DFT results

With BLYP, we obtain for WNbSi4 (space group C2/m) a near-Fermi-level density of states (DOS, window half-width ≈ 0.2 eV) of 0.285 states/eV per atom.
Calculations on WMoS₄ (space group P2/m) with DFT (LDA) yield a near-Fermi-level density of states (DOS, window half-width ≈ 0.2 eV) of 0.311 states/eV per atom.
With LDA (VWN), we obtain for hexagonal close-packed metallic silver (ε_biax = -2% in the (0001) plane) a near-Fermi-level density of states (DOS, window half-width ≈ 0.2 eV) of 0.286 states/eV per atom and a Fermi velocity averaged over the Fermi surface of 13.15 10⁵ m/s.
Calculations on ZrPtGe2 (space group Pmn21) with PBE+SOC yield a near-Fermi-level density of states (DOS, window half-width ≈ 0.2 eV) of 0.397 states/eV per atom.
With PBE+D3, we obtain for white tin (elemental tin) (ε_biax = +1% in the (001) plane) a near-Fermi-level density of states (DOS, window half-width ≈ 0.2 eV) of 0.474 states/eV per atom and a Fermi velocity averaged over the Fermi surface of 12.80 10⁵ m/s.
With DFT-PBEsol, we obtain for PbSi₂ (space group P3m1) (in the SnSi₂ lattice) a near-Fermi-level density of states (DOS, window half-width ≈ 0.2 eV) of 0.109 states/eV per atom.
With rev-vdW-DF2, we obtain for Hf₃S₂Se₂Te₂ (space group C2/m) (remark: doubtful) a near-Fermi-level density of states (DOS, window half-width ≈ 0.2 eV) of 0.105 states/eV per atom.
With RPBE, we obtain for Ni₄GeSi₃ (space group R3) (ε_biax = -0.5% in the (112̄0) plane) a near-Fermi-level density of states (DOS, window half-width ≈ 0.2 eV) of 0.376 states/eV per atom, an energy difference ΔE with respect to the unstrained lattice of 0.491 meV/atom and an average in-plane normal stress (+ tensile, − compressive) of -1.236 GPa.